Computed values

1. C20H11Br2NO2 (space group P-1): r2SCAN+rVV10 shifted to the HSE06 gap calculated offset of the absorption onset above the band gap 0.07 eV, direct optical absorption onset E_onset at 10 μm⁻¹ 2.60 eV, α at 589 nm (direct transitions only) 0.00 per μm, theoretical maximum power conversion efficiency of a 0.5 μm thick solar cell from direct absorption 9.9 %
2. Sr-Mg-Ag compound SrMg3Ag9 (space group C2/m): r2SCAN width of the hyperbolic region 0.00 eV, mean imaginary dielectric constant ε₂ due to interband transitions at wavelengths of 800 to 2500 nm 50
3. Sc2Zr2BiSb (space group I4mm): r2SCAN Re(ε) at 633 nm 0.79, imaginary part of the dielectric function at 633 nm 14
4. Mg-Hf-Zr-Pd compound MgHfZrPd (space group P4mm): r2SCAN NN Mg–Pd separation 2.79 angstrom, NN Hf–Pd separation 2.81 angstrom, NN Hf–Zr separation 3.09 angstrom
5. Ti-Mo-Zn compound TiMoZn2 (space group P4/mmm): r2SCAN electric field gradient V_zz at Ti 3.35 ×10²¹ V/m², Ti-site field-gradient asymmetry parameter 0.00, abs(C_Q) for Ti 20.0 MHz, position of the highest-frequency peak in the titanium NQR spectrum 4.29 MHz, electric field gradient V_zz at Mo -0.66 ×10²¹ V/m², Mo-site field-gradient asymmetry parameter 0.00
6. Sc-Mg-Pt compound Sc5Mg4Pt4 (space group I4/m): r2SCAN Re(ε) at 633 nm -5.1, imaginary part of the dielectric function at 633 nm 17
7. CrGeTe3 (space group R-3): r2SCAN+rVV10 electron effective mass for density of states calculations 0.94 m₀, effective density of states at the conduction band edge at 300 K 2.3e+19 per cm³, gap to the next-higher conduction band in the same spin channel 0.54 eV, ΔE from CBM to opposite-spin CBM 0.17 eV, hole mass 0.63 m₀, density-of-states mass m_d* for holes 1.8 m₀
8. Ca3Ni2Ge4 (space group C2/m): r2SCAN electric field gradient V_zz at Ni 2.26 ×10²¹ V/m², Ni-site field-gradient asymmetry parameter 0.17, abs(C_Q) for Ni 8.84 MHz, position of the highest-frequency peak in the nickel NQR spectrum 4.44 MHz
9. La2Cu3AuAl4 (space group P-4m2): r2SCAN unscreened free-electron (Drude) plasma energy 4.66 eV, unscreened plasma energy (minimum over polarisation directions) 3.77 eV, lowest plasmon energy 12.93 eV, negative of the ratio of the real to the imaginary part of the permittivity at 633 nm 0.16, α_s (opaque sample) 38 %, T_lum (film thickness 10 nm) 30 %
10. K2YIO6 (space group Fm-3m): r2SCAN electric field gradient V_zz at K 0.00 ×10²¹ V/m², electric field gradient V_zz at Y 0.00 ×10²¹ V/m², electric field gradient V_zz at I 0.00 ×10²¹ V/m², electric field gradient V_zz at O 14.5 ×10²¹ V/m², O-site field-gradient asymmetry parameter 0.00, abs(C_Q) for O 8.98 MHz
11. barium beryllium thorium nitride BaBeTh2N4 (space group Cmcm): r2SCAN volume 16.6 Å³ per atom
12. praseodymium magnesium germanide Pr2MgGe2 (space group P4/mbm): r2SCAN shortest Ge–Ge bond length 2.53 angstrom, NN Mg–Ge separation 3.00 angstrom, NN Pr–Ge separation 3.08 angstrom
13. Ba2YGeS5 (space group Cmc21): r2SCAN+rVV10 NN Ge–S separation 2.25 angstrom, NN Y–S separation 2.61 angstrom, NN Ba–S separation 3.14 angstrom
14. NaBa3NpO6 (space group R-3c): r2SCAN+U Np-site μ_spin magnitude (incl. SOC) 1.75 μB, spin contribution to the total magnetic moment with SOC 1.91 μB per formula unit
15. strontium palladium silicide SrPd3Si2 (space group Imma): r2SCAN number of electrons in occupied 4d states per Pd atom 9.4, palladium 4d band centre (filled states only, Fermi level at zero) -3.94 eV, number of electrons in occupied 3p states per Si atom 3.0, silicon 3p band centre (filled states only, Fermi level at zero) -4.02 eV
16. Zr-Ru-Ir-Ga compound ZrRuIrGa (space group F-43m): r2SCAN volume 15.5 Å³ per atom
17. C5H13ClN2O (space group P21): HSE06 calculated band gap 6.75 eV
18. bismuth magnesium oxide BiMgO3 (space group R-3): r2SCAN electron effective mass for density of states calculations 1.7 m₀, effective density of states at the conduction band edge at 300 K 5.3e+19 per cm³, energy separation between the two lowest conduction bands 3.34 eV, hole mass 2.2 m₀, density-of-states mass m_d* for holes 7.7 m₀, valence-band effective DOS at 300 K 5.3e+20 per cm³
19. hafnium tin carbide Hf5Sn2C3 (space group R-3m): r2SCAN Re(ε) at 633 nm 3.2, imaginary part of the dielectric function at 633 nm 18
20. V-Ni-Ru compound V3NiRu2 (space group Cmmm): r2SCAN E_form -0.24 eV atom⁻¹
21. gadolinium yttrium oxide Gd3YO6 (space group Cmc21): HSE06 calculated band gap 5.31 eV
22. ScRh2Si3 (space group I4/mmm): r2SCAN NN Rh–Si separation 2.31 angstrom, NN Sc–Rh separation 3.05 angstrom
23. barium gold phosphide Ba2AuP2 (space group C2/m): r2SCAN+rVV10 shortest P–P bond length 2.27 angstrom, NN Au–P separation 2.51 angstrom, NN Ba–P separation 3.25 angstrom
24. iron nickel silicide FeNi9Si2 (space group P4/mmm): r2SCAN shear modulus μ 114 GPa, Young's modulus 294 GPa, Poisson's coefficient ν 0.29, density ρ 8.38 g/cc, hydrostatic bulk modulus 229 GPa, universal anisotropy index A^U 0.45
25. yttrium gold silicide YAuSi2 (space group Cmcm): r2SCAN small-sphere absorption in water over the 400–700 nm range 13 μm²/μm³, small-sphere absorption in water over the 700–1350 nm range 5.3 μm²/μm³
26. Y3PSe2 (space group Immm): r2SCAN (remark: metallic, and in good metals electrons carry most of the heat) K/μ 1.62, speed of sound (longitudinal) 5.34 km/s, shear sound velocity 3.11 km/s, average sound speed v_avg 3.45 km/s, Debye temperature T_D 358 K, minimum lattice thermal conductivity κ_min 0.78 W/(m·K)
27. tantalum niobium vanadium nitride TaNb2VN (space group P4/mmm): r2SCAN worst-axis ρ_0λ 16.4 ×10⁻¹⁶ Ω m²
28. Ca-Pt-Ga compound Ca3Pt8Ga (space group R3m): r2SCAN R(450 nm) 56 %, R(550 nm) 58 %, R(633 nm) 55 %, R(650 nm) 55 %
29. Ca-Pd-In compound CaPd6In (space group P-6m2): r2SCAN Fermi-level density of states 0.67 per eV per atom
30. barium chromium oxide Ba2Cr7O14 (space group R-3m): r2SCAN+U Ba 5d contribution to N(E_F) in states per eV per Ba atom 0.015, Cr 3d contribution to N(E_F) in states per eV per Cr atom 0.22, O 2p contribution to N(E_F) in states per eV per O atom 0.086
31. Ba-In-Ga compound BaIn2Ga2 (space group I4/mmm): r2SCAN volume 25.9 Å³ per atom
32. CuMgGeO4 (space group Imma): HSE06 max abs(m) in Cu atomic spheres 0.75 μB, max abs(m) in O atomic spheres 0.12 μB